Compound & Space group & Method & Remark & Energy of mixing ΔE_mix (reference states: GeSi₇ and SnSi₇, both in space group Pmm2) [meV per atom] \\
\hline
SnGeSi14 & Amm2 & revPBE & doubtful: it includes the strain energy of another functional's geometry & 3.047 \\